Computed values

DFT (r2SCAN) predicts that Hg3Se2Te (P-3m1, trigonal) has a V/N of 25.3 Å3/atom.
DFT-PBEsol gives ZrTaSi4 (Amm2) a V/N of 15.5 Å3/atom.
DFT (LDA) gives Ga3AlP3As (Cm, monoclinic) (ε_biax = -1.5% in the (001) plane) a V/N of 20.0 Å3/atom.
DFT-PBEsol gives PtIr3GeSi3 (Pm, monoclinic) an average distance from the Ir site to its 10 nearest neighbors of 2.656 angstrom.
DFT (LDA) predicts that Sn2GeSi (R3m) (-2% uniaxial strain along [0001]) has a unit-cell parameter a of 4.242 angstrom, a unit-cell edge length c of 20.73 angstrom, a D_calc of 5.216 g/cc, a mean nearest-neighbour distance of 2.549 angstrom, a minimum distance from Ge to its nearest neighbors of 2.526 angstrom and a longest center-to-vertex distance in the Ge coordination polyhedron of 2.598 angstrom.
DFT-PBE gives Ba2TiPbO6 (Amm2) (+0.75% biaxial strain in the (001) plane) a V/N of 15.3 Å3/atom.
DFT-PBEsol gives CoAuPb4 (I422, tetragonal) a calculated band gap of 0.00 eV.
GFN1-xTB (tight binding) predicts that In4P2AsSb (Cm, monoclinic) has a min. optical phonon freq. at Γ (imag. as negative) of -30.86 1/cm.
DFT-PBE gives Ca2TiSnO6 (Pmm2, orthorhombic) (remark: doubtful) a hole effective mass mh* harmonically averaged over directions of 1.643 m₀.
DFT-PBE gives RhCoAl2 (P4/mmm, tetragonal) (uniaxial strain ε = -1.5% along [100]) a unit-cell edge length c of 2.967 angstrom, a D_calc of 7.131 g/cc, a mean nearest-neighbour distance of 2.523 angstrom, a minimum distance from Al to its nearest neighbors of 2.523 angstrom, a longest center-to-vertex distance in the Al coordination polyhedron of 2.550 angstrom and an average lateral strain of 0.416 %.
DFT (r2SCAN) predicts that Tl2MnGaF7 (Imma, orthorhombic) has a maximum spin magnetic moment on a single atom of 4.630 μB.
DFT-PBEsol gives V2SeTe (P-6m2, hexagonal) (remark: not the ground state) a magnetization M of 1.01 μB/atom.